According to GGA-PBE, AlAs₂GaInSb [Pmm2, #25] (superlattice with 1/1 periodicity) has a mean In–neighbor distance (4 nearest neighbors) of 2.702 Å.

At the GGA-PBE level, ordered In₀.₅Ga₀.₅P₀.₅As₀.₅ [Pm, #6] (superlattice with 1/1 periodicity) shows a mean In–neighbor distance (4 nearest neighbors) of 2.603 Å and a mean Ga–neighbor distance (4 nearest neighbors) of 2.467 Å.